First-principles data

[DFT-PBEsol] CuRh (space group No. 187): magnetic moment per atom = 0.15 μ_B/atom
[DFT (r2SCAN)] buetschliite-type MnK2Se2O6: magnetic moment per atom = 0.00 μ_B/atom